DFT results

With r²SCAN on HSE06 geometries, we obtain for As incorporated on the Si sublattice next to a vacancy on the O sublattice (As_Si–V_O) in alpha-quartz silica (charge 0, spin 1/2, about C1 symmetry, nucleus: O with 2 Si at 1.62 Å, 1.62 Å from the atom with the most spin, the higher in isotropic coupling's size of 2 such) (remark: in a test radical the isotropic part was over 25% off the all-electron value) an isotropic ¹⁷O hyperfine coupling a of -64.8 MHz and an axial ¹⁷O hyperfine coupling b (A∥ = a + 2b) of -11.3 MHz.
With HSE06 hybrid DFT, we obtain for hydrogen interstitial (H_i) in amorphous In-Ga oxide with In:Ga = 3:1 (remark: a learned potential made the glass; not checked against measurements) a standard deviation over sites of the lowest single-hop barrier (charge +1, the proton moves to another O) of 0.22 eV.
Calculations on Mg on Si's site next to a vacancy of C in 4H-SiC (P63mc) (4H polytype, charge -1, spin 1/2, on the hexagonal site of C and the quasi-cubic site of Si, about Cs symmetry, nucleus: Si with 3 C at 1.88 Å, with the most spin) with HSE06 hybrid DFT (remark: the isotropic part lacks core polarization) yield an isotropic ²⁹Si hyperfine coupling a of -348 MHz and an axial ²⁹Si hyperfine coupling b (A∥ = a + 2b) of -50.2 MHz.
With ωB97M-V//PBE0-D3(BJ), we obtain for the gas-phase reaction Cu(thd)2 + H2O → Cu(OH)(thd) + Hthd (thd: 2,2,6,6-tetramethyl-3,5-heptanedionato) (remark: not checked against measurements) a reaction enthalpy at 298 K of 106.9 kJ/mol, a Gibbs energy of reaction at 298 K and 1 bar of 88 kJ/mol, a Gibbs energy of reaction at 500 K and 1 bar of 73 kJ/mol and a Gibbs energy of reaction at 700 K and 1 bar of 58 kJ/mol.
Calculations on Se on O's site in wurtzite ZnO (P63mc) (neutral, 1e20 defects/cm³, 300 K, relaxation-time approximation) with r²SCAN + T-matrix and Boltzmann transport (remark: this method missed its lab check) yield a phonon frequency (below which 50% of the heat is carried) of 2.2 THz and a phonon mean free path (below which 50% of the heat is carried) of 66 nm.
With B3LYP-D4/C-PCM, we obtain for the first Si-N cleavage intermediate (silicon nitride cluster model Si(NHSiH3)(NH2)2-NHSiH3, etchant H3PO4, aqueous) (3 further explicit waters, etchant at 1 mol/L, associative path; at this point: adduct) a Si-N distance (bond to the leaving group) of 1.756 Å, a Si-O distance (new bond) of 1.805 Å and an angle between the new bond and the bond to the leaving group of 90 degrees.
Calculations on rhodium silicide(100) (Pnma) (outer planes as cut: Si/Si/Rh/Rh at depths of 0.0/0.7/1.7/1.8 Å, axes: 5.6 × 3.1 × 6.4 Å) with r²SCAN+rVV10//rev-vdW-DF2 (remark: not checked against measurements) yield a surface energy (at mid-range chemical potentials) of 2.78 J/m2.
Calculations on A15 Mo3Ge (Pm-3n) with r2SCAN meta-GGA (remark: not checked against measurements) yield a share of the projected density of states at the Fermi level (Mo s orbitals) of 2 %, a share of the projected density of states at the Fermi level (Mo p orbitals) of 2 %, a share of the projected density of states at the Fermi level (Mo d orbitals) of 90 %, a share of the projected density of states at the Fermi level (Ge p orbitals) of 5 % and a share of the projected density of states at the Fermi level (Ge d orbitals) of 1 %.
Calculations on the Te–Xe pair (neutral atoms, isolated) (lowest electronic state found, classical scattering by the repulsive part of the potential, by centre-of-mass energy) with scalar-relativistic LDA (remark: not checked against measurements) yield a momentum-transfer cross section (at 100 eV) of 6.26 Å², a momentum-transfer cross section (at 300 eV) of 3.90 Å², a momentum-transfer cross section (at 1000 eV) of 2.16 Å² and a momentum-transfer cross section (at 3000 eV) of 1.14 Å².
Calculations on the initial uptake of tetrakis(dimethylamido)hafnium after the inhibitor (dimethylamino)trimethylsilane (100 Pa; a full layer wherever it stays) on clean W(110) surface versus an a-Ta2O5 surface with 4.7 OH groups per nm² (precursor at 10 Pa) with transition-state theory on r²SCAN+rVV10 (no better than guessing on published processes) (remark: this method missed its lab check on sticking probabilities; first steps on ideal surfaces, not a film's selectivity; one patch of a glass that a learned potential made; the slab has a lower form; this approach missed its lab check on selectivity; uptake on W(110) may be too high) yield a log10 of the uptake rate on W(110) over that on Ta2O5 (150 °C) of 31.5.
Calculations on [Mn(OH)3(H2O)]- (solvent: water) (distorted tetrahedral, sextet) with B3LYP-D4/C-PCM with no outer waters yield a highest harmonic wavenumber of 3828 cm-1.
Calculations on the gas-phase reaction Ga(iPr-fmd) → Ga + iPr-fmd (iPr-fmd: N,N'-diisopropylformamidinato) with ωB97M(2)//PBE0-D3(BJ) (remark: not checked against measurements) yield a bond dissociation enthalpy at 298 K of 359.6 kJ/mol.
Calculations on the gas-phase reaction MoOCl4 + Si(NH2)(OSiH3)3 → MoO(NHSi(OSiH3)3)Cl3 + HCl (second reactant: a molecular model of an amino group on oxide; surface modeled: silicon oxynitride) with ωB97X-D3(BJ) yield a Mo-Cl distance (reacting bond in the first reactant) of 2.27 Å, a Mo-Cl Mayer bond order (reacting bond in the first reactant) of 1.09, a Hirshfeld charge on the Mo in the first reactant of 0.82 e, a H-N distance (reacting bond in the second reactant) of 1.01 Å and a H-N Mayer bond order (reacting bond in the second reactant) of 0.93.
With scalar-relativistic PBE0, we obtain for the Sc–Sn pair (neutral atoms, isolated) (lowest electronic state found, relative to the separate atoms) (remark: not checked against measurements) an interaction energy (0.25 Å apart) of 10763.9 eV, an interaction energy (0.3 Å apart) of 7027.2 eV, an interaction energy (0.35 Å apart) of 4734.9 eV, an interaction energy (0.4 Å apart) of 3321.3 eV, an interaction energy (0.45 Å apart) of 2407.5 eV and an interaction energy (0.5 Å apart) of 1797.0 eV.
Calculations on the gas-phase dissociative ionization e⁻ + AsN → As⁺ + N + 2 e⁻ (parent molecule: arsenic mononitride) with CCSD(T)//ωB97X-D3(BJ) (remark: an atom's spin-orbit lowering may be too small) yield a thermochemical threshold energy at 0 K of 14.55 eV.
Calculations on Mo(NH3)(CO)2* → Mo(NH2)(CO)2* + H* on the Mo/N-terminated β-Mo2N(001) surface with r²SCAN+rVV10//rev-vdW-DF2 (remark: the same calculation in rev-vdW-DF2 missed its lab check; the surface itself rearranges) yield an activation barrier from the adsorbed reactant of 1.09 eV.
Calculations on Ti on Ga's site in beta-Ga2O3 (C2/m) (on the 4i site with 6 O neighbours at a mean 2.00 Å, with the pure elements as reservoirs) with HSE06 hybrid DFT (remark: a hybrid suits this metal reservoir poorly; not checked against measurements) yield a formation energy with Fermi level in mid gap of -4.22 eV, a most stable charge with Fermi level in mid gap of 1 e, a formation energy with Fermi level at valence band top (charge +1) of -6.33 eV and a formation energy with Fermi level at valence band top (charge 0) of -2.81 eV.
Calculations on oxygen vacancy in amorphous In–Ga–Zn–O (In:Ga:Zn = 1:2:1) (171-atom sample no. 1) with HSE06 (relaxed in HSE06) + transition-state theory with r²SCAN prefactors (remark: a learned potential made the glass; not checked against measurements) yield a log10 of the defect's diffusivity in cm²/s (charge +2, at 100 °C) of -21.7, a log10 of the defect's diffusivity in cm²/s (charge +2, at 200 °C) of -17.2, a log10 of the defect's diffusivity in cm²/s (charge +2, at 300 °C) of -14.2 and a log10 of the defect's diffusivity in cm²/s (charge +2, at 400 °C) of -12.2.
With HSE06 hybrid DFT, we obtain for La,Al-codoped polar orthorhombic (Pca2_1) Hf0.5Zr0.5O2 with La on 6.25% and Al on 6.25% of the cation sites and compensating vacancies on 3.12% of the O sites (stress-free, one quasi-random Hf14Zr14La2Al2O62 cell, single domain, axis 1 the long one and 3 along the polarization as counted from fluorite) (remark: not checked against measurements; the polar phase is strongly distorted) an elastic constant C11 of 265 GPa, an elastic constant C22 of 364 GPa, an elastic constant C33 of 363 GPa, an elastic constant C23 of 122 GPa, an elastic constant C13 of 82 GPa and an elastic constant C12 of 104 GPa.
With transition-state theory on ωB97M-V//r²SCAN+rVV10 with a CCSD(T) cluster correction, we obtain for the reaction Si3H8(g) + H* → SiH3* + Si2H6(g) (exchange with a surface group; the two bonds swap partners) at a surface Ge atom on hydrogen-terminated Ge(110) surface (1.36 nm² cell) (remark: not checked against measurements; a lower path may exist) a log10 of the rate of crossing the barrier in s⁻¹ (from the gas at 1 Torr, per free site, 300 °C) of -17.5, a log10 of the rate of crossing the barrier in s⁻¹ (from the gas at 1 Torr, per free site, 400 °C) of -14.7, a log10 of the rate of crossing the barrier in s⁻¹ (from the gas at 1 Torr, per free site, 500 °C) of -12.6, a log10 of the rate constant of crossing the barrier in s⁻¹ (from the adsorbed state, 300 °C) of -9.5, a log10 of the rate constant of crossing the barrier in s⁻¹ (from the adsorbed state, 400 °C) of -6.2 and a log10 of the rate constant of crossing the barrier in s⁻¹ (from the adsorbed state, 500 °C) of -3.8.
Calculations on In incorporated on the Ga sublattice (In_Ga) in zinc-blende gallium antimonide (neutral) with r2SCAN meta-GGA yield a displacement of In from the lattice site of 0.01 Å.
With r²SCAN with a full core hole, we obtain for the mean spectrum of 8 random O atoms in underdense amorphous InGaZnO4 of density 5.53 g/cm³ (defect-free, quenched sample 4, 1 eV broadening, energy scale calibrated to ZnO's measured peak) (remark: such values missed their lab check; a learned potential made the glass) an onset of the O K-edge absorption (where the cross-section reaches 0.25 Mb) of 531.90 eV, a centroid of the O K-edge absorption (over 528 to 548 eV) of 538.55 eV, a peak energy of the O K-edge absorption (1st of 2 peaks) of 533.8 eV and a peak energy of the O K-edge absorption (2nd of 2 peaks) of 537.0 eV.
Calculations on N substituting for O at the 180° domain wall on (100) in ferroelectric orthorhombic (Pca2_1) HfO2 (with the tetragonal pattern kept and the polar layers in register, charge -1, defect at (0.25, 0.75, 0.25) of the non-polar parent's cell, 3-fold O site, one defect per 51 Å² of wall, wall moving with oxygen staying in its cation tetrahedron) with r²SCAN+rVV10 (remark: not checked against measurements; the fixed cell favours places midway through a step; depends on the cell's width; uncorrected for its images' field, which can attract the wall) yield a barrier for the wall to step through the defect (easier direction) of 0.230 eV, a barrier for the wall to step through the defect (harder direction) of 0.377 eV, a highest overall climb for the wall to pass the defect (easier direction) of 0.379 eV and a highest overall climb for the wall to pass the defect (harder direction) of 0.391 eV.
Calculations on the reaction [C5H4N]* + HfCp(NMe2)3 → NMe2* + [C5H4N]Hf(C5H5)(NMe2)2* (HfCp(NMe2)3 = (cyclopentadienyl)tris(dimethylamido)hafnium) at a full inhibitor layer of pyridine (bound by pyridine → C5H4N* + ½ H2; 4.7 per nm²) on W(110) (clean surface) (1.48 nm² cell, gas at 10 Pa) with transition-state theory on rev-vdW-DF2//r²SCAN+rVV10 (remark: not checked against measurements; from a constrained structure, not a true saddle; the final products' energy is unknown; with estimated vibrations) yield a log10 of the net rate per site in s⁻¹, ignoring competing reactions (150 °C) of -73.8, a log10 of the net rate per site in s⁻¹, ignoring competing reactions (250 °C) of -61.1 and a log10 of the net rate per site in s⁻¹, ignoring competing reactions (350 °C) of -52.4.